Calculated properties

gaseous PtCp(OH), name: (cyclopentadienyl)(hydroxo)platinum / ωB97M-V without VV10//ωB97X-D3(BJ) / dipole moment μ: 3.49 D
gaseous [Ga(NHtBu)3]2 / PBE0-D3(BJ) / μ: 0.01 D / ε_HOMO: -5.65 eV / computed energy difference between the LUMO and the HOMO: 5.29 eV / zero-point correction: 2185.7 kJ/mol / S⦵(298 K): 1031 J/(mol K) / wavenumber of the strongest IR-active mode in the harmonic approximation: 1265 cm-1
gaseous AlMe2(NiPr2) / PBE0-D3(BJ) / μ: 0.52 D / ε_HOMO: -6.08 eV / computed energy difference between the LUMO and the HOMO: 5.72 eV / zero-point correction: 699.9 kJ/mol / S⦵(298 K): 507 J/(mol K) / wavenumber of the strongest IR-active mode in the harmonic approximation: 1218 cm-1
Cu–Rh pair (neutral atoms, isolated), lowest electronic state found, positive if the Rh end is positive / scalar-relativistic r2SCAN / electric dipole moment at an internuclear distance of 1.3 Å: 2.31 D / electric dipole moment at an internuclear distance of 1.4 Å: 1.96 D / electric dipole moment at an internuclear distance of 1.5 Å: 1.64 D / electric dipole moment at an internuclear distance of 1.6 Å: 1.35 D / electric dipole moment at an internuclear distance of 1.8 Å: 0.83 D / electric dipole moment at an internuclear distance of 2 Å: 0.69 D
gaseous CH2F2 / PBE0-D3(BJ) / molecular dipole moment: 1.89 D / ε_HOMO: -9.94 eV / computed ε_LUMO − ε_HOMO: 9.86 eV / vibrational zero-point energy: 86.3 kJ/mol / standard absolute entropy, 298 K: 246 J/(mol K)
gaseous IrCp(CO)(NH3), name: ammine(carbonyl)(cyclopentadienyl)iridium / ωB97M-V without VV10//ωB97X-D3(BJ) / dipole moment μ: 4.85 D
gaseous WO2H2 / PBE0-D3(BJ) / μ: 2.73 D / ε_HOMO: -9.59 eV / computed energy difference between the LUMO and the HOMO: 6.13 eV / zero-point correction: 54.3 kJ/mol / S⦵(298 K): 282 J/(mol K) / wavenumber of the strongest IR-active mode in the harmonic approximation: 1041 cm-1
V–Zn pair (neutral atoms, isolated), lowest electronic state found, positive if the Zn end is positive / scalar-relativistic r2SCAN / electric dipole moment at an internuclear distance of 2 Å: -0.80 D / electric dipole moment at an internuclear distance of 2.2 Å: -0.92 D / electric dipole moment at an internuclear distance of 2.4 Å: -0.98 D
B–Zr pair (neutral atoms, isolated), lowest electronic state found, positive if the Zr end is positive / scalar-relativistic r2SCAN / electric dipole moment at an internuclear distance of 0.9 Å: 4.11 D / electric dipole moment at an internuclear distance of 1 Å: 4.68 D / electric dipole moment at an internuclear distance of 1.1 Å: 1.40 D / electric dipole moment at an internuclear distance of 1.2 Å: 3.73 D / electric dipole moment at an internuclear distance of 1.3 Å: 4.90 D / electric dipole moment at an internuclear distance of 1.4 Å: 5.48 D
gaseous Ho(C5H5)3, from the crystal with space group P21/c, 8 formula units per primitive cell / rev-vdW-DF2 / μ: 0.03 D / mean Ho–C bond distance: 2.668 Å
an isolated pair of neutral As and Sb atoms, lowest electronic state found, positive if the Sb end is positive / scalar-relativistic r2SCAN / electric dipole moment at an internuclear distance of 2.2 Å: 0.91 D
gaseous IrH2Cl3 / ωB97X-D3(BJ) (remark: a species has a lower, rearranged form) / μ: 1.68 D
gaseous Sn(vinyl)3, name: trivinyltin / ωB97M-V without VV10//ωB97X-D3(BJ) / dipole moment μ: 0.31 D
an isolated pair of neutral K and Cu atoms, lowest electronic state found, positive if the Cu end is positive / scalar-relativistic r2SCAN / electric dipole moment at an internuclear distance of 1.1 Å: -4.61 D / electric dipole moment at an internuclear distance of 1.2 Å: -5.11 D / electric dipole moment at an internuclear distance of 1.3 Å: -5.45 D / electric dipole moment at an internuclear distance of 1.4 Å: -5.67 D / electric dipole moment at an internuclear distance of 1.5 Å: -5.82 D / electric dipole moment at an internuclear distance of 1.6 Å: -5.93 D
an isolated pair of neutral K and Cd atoms, lowest electronic state found, positive if the Cd end is positive / scalar-relativistic r2SCAN / electric dipole moment at an internuclear distance of 2 Å: -6.84 D / electric dipole moment at an internuclear distance of 2.2 Å: -6.85 D / electric dipole moment at an internuclear distance of 2.4 Å: 0.61 D / electric dipole moment at an internuclear distance of 2.6 Å: 0.13 D / electric dipole moment at an internuclear distance of 2.8 Å: -0.35 D / electric dipole moment at an internuclear distance of 3 Å: -0.79 D
Fe–Xe pair (neutral atoms, isolated), lowest electronic state found, positive if the Xe end is positive / scalar-relativistic r2SCAN / electric dipole moment at an internuclear distance of 1.3 Å: -0.95 D / electric dipole moment at an internuclear distance of 1.4 Å: -1.16 D / electric dipole moment at an internuclear distance of 1.5 Å: -1.17 D / electric dipole moment at an internuclear distance of 1.6 Å: -1.05 D / electric dipole moment at an internuclear distance of 1.8 Å: -0.50 D / electric dipole moment at an internuclear distance of 2 Å: 3.91 D